Computed values

MnAu9Pt2 [P4/mmm] by DFT (r2SCAN) → density of states within about 0.4 eV of the Fermi level 0.345 states/eV per atom, spin polarisation near the Fermi level -9.65 %, largest spin moment on one atom 4.260 μB
LaNi₇O₁₂ [Im3̄, no. 204], under 9 GPa pressure by DFT (PBEsol) → density of states within about 0.4 eV of the Fermi level 0.662 states/eV per atom, spin polarisation near the Fermi level -18.18 %, largest spin moment on one atom 0.425 μB
Ni₂BiSbAs₂ [P2₁, no. 4], in the Pt₂BiSbAs₂ lattice by hybrid DFT (HSE06) → density of states within about 0.4 eV of the Fermi level 0.328 states/eV per atom
TiNi₆Ge₆ [P6/mmm, no. 191] by DFT (PBEsol) → density of states within about 0.4 eV of the Fermi level 0.638 states/eV per atom, spin polarisation near the Fermi level -0.61 %, shear modulus (Hill average) 77.16 GPa, Young's modulus (Hill average) 201.3 GPa, elastic constant C11 250.2 GPa, elastic constant C12 117.1 GPa
Hf₃CN₂ [C2/m, no. 12], C2/m atomic arrangement with 44% mixed pairs by DFT (r2SCAN) → density of states within about 0.4 eV of the Fermi level 0.239 states/eV per atom, energy relative to the C2/m order with 50% unlike pairs -2.172 meV/atom
Y₆PbGe₃Si₄ [P1, no. 1], biaxially strained by -3% in the (001) plane by DFT (r2SCAN) → density of states within about 0.4 eV of the Fermi level 0.387 states/eV per atom, energy relative to the unstrained cell 23.61 meV/atom, mean in-plane stress, positive in tension -5.891 GPa
Ta₄CoP [P4/mcc, no. 124] by DFT (r2SCAN) → density of states within about 0.4 eV of the Fermi level 0.645 states/eV per atom
AgPSe [Pnma, no. 62], biaxially strained by +1.6% in the (001) plane by DFT (PBEsol) → density of states within about 0.4 eV of the Fermi level 0.188 states/eV per atom, energy relative to the unstrained cell 2.229 meV/atom, mean in-plane stress, positive in tension 1.022 GPa
NiPt3Si8 [Pm-3m], +1.2% biaxial strain in the (110) plane by DFT (PBEsol) → density of states within about 0.4 eV of the Fermi level 0.337 states/eV per atom, mean in-plane stress, positive in tension 1.445 GPa
BaMg₆Ag₄ [P6̄m2, no. 187], strained +6.75% in shear between [112̄0] and [0001] by vdW-DF-cx → density of states within about 0.4 eV of the Fermi level 0.522 states/eV per atom, energy relative to the unstrained cell 5.730 meV/atom, shear stress 1.354 GPa
PdNi₆Si₄ [P3m1, no. 156] by DFT (PBEsol) → density of states within about 0.4 eV of the Fermi level 0.498 states/eV per atom
ordered Ta₀.₂₅Nb₀.₇₅Ni₂ [P3m1, no. 156], biaxially strained by +1% in the (101̄0) plane by DFT (r2SCAN) → density of states within about 0.4 eV of the Fermi level 1.292 states/eV per atom, energy relative to the unstrained cell 2.840 meV/atom, mean in-plane stress, positive in tension 3.742 GPa